We ran SevenNet-l3i5 (machine-learned potential) on WCo<sub>4</sub>Cu (F-43m) and found that its lowest zone-centre optic mode frequency (negative when imaginary) is 33.32 1/cm.

We ran PBEsol on CdCr<sub>2</sub>TiO<sub>6</sub> (R3) and found that its net magnetic moment μ is 0.60 Bohr magnetons per atom.